Calculated properties

We ran DFT (r2SCAN) on Y4Al2P (C2/m) and found that its average partial charge on yttrium by Bader partitioning is 1.47 e, its average partial charge on aluminum by Bader partitioning is -1.85 e and its average partial charge on phosphorus by Bader partitioning is -2.19 e.

We ran r2SCAN+rVV10 on Rb3Mn2Se4 (C2/c) and found that its average partial charge on rubidium by Bader partitioning is 0.79 e, its average partial charge on manganese by Bader partitioning is 1.08 e and its average partial charge on selenium by Bader partitioning is -1.13 e.

We ran r2SCAN+rVV10 on ZnSn$_4$Sb$_5$ (#160) and found that its average partial charge on zinc by Bader partitioning is 0.30 e, its average partial charge on tin by Bader partitioning is 0.33 e and its average partial charge on antimony by Bader partitioning is -0.32 e.

When Th$_2$RuPt$_3$Si$_4$ (#115) is calculated with DFT (r2SCAN), the average partial charge on thorium by Bader partitioning is 1.92 e, the average partial charge on ruthenium by Bader partitioning is -0.80 e, the average partial charge on platinum by Bader partitioning is -1.96 e and the average partial charge on silicon by Bader partitioning is 0.71 e.

We ran DFT (r2SCAN) on YbAl$_2$Si$_2$ (#164) and found that its average partial charge on ytterbium by Bader partitioning is 1.40 e, its average partial charge on aluminum by Bader partitioning is 1.84 e and its average partial charge on silicon by Bader partitioning is -2.54 e.

When Mg$_{12}$PdCu$_6$ (#204) is calculated with DFT (r2SCAN), the average partial charge on magnesium by Bader partitioning is 1.43 e, the average partial charge on palladium by Bader partitioning is -5.24 e and the average partial charge on copper by Bader partitioning is -1.99 e.

We ran r2SCAN+rVV10 on ordered Na$_{1.5}$Li$_{0.5}$PuTe$_3$ (#12) and found that its average partial charge on sodium by Bader partitioning is 0.85 e, its average partial charge on lithium by Bader partitioning is 0.91 e, its average partial charge on plutonium by Bader partitioning is 1.64 e and its average partial charge on tellurium by Bader partitioning is -1.12 e.

When Ni9Al3C (P4/mmm) is calculated with DFT (r2SCAN), the average partial charge on nickel by Bader partitioning is -0.52 e, the average partial charge on aluminum by Bader partitioning is 1.89 e and the average partial charge on carbon by Bader partitioning is -0.99 e.

When Bi$_2$ZnO$_6$ (#136) is calculated with DFT (r2SCAN), the average partial charge on bismuth by Bader partitioning is 2.63 e, the average partial charge on zinc by Bader partitioning is 1.45 e and the average partial charge on oxygen by Bader partitioning is -1.12 e.

We ran r2SCAN+rVV10 on ytterbium(III) bromide (#148) and found that its average partial charge on ytterbium by Bader partitioning is 1.93 e and its average partial charge on bromine by Bader partitioning is -0.64 e.

When PdAl (#198) is calculated with DFT (r2SCAN), the average partial charge on palladium by Bader partitioning is -1.84 e and the average partial charge on aluminum by Bader partitioning is 1.84 e.

We ran r2SCAN+rVV10 on C18H16S2 (P-1) and found that its average partial charge on carbon by Bader partitioning is -0.05 e, its average partial charge on hydrogen by Bader partitioning is 0.03 e and its average partial charge on sulfur by Bader partitioning is 0.19 e.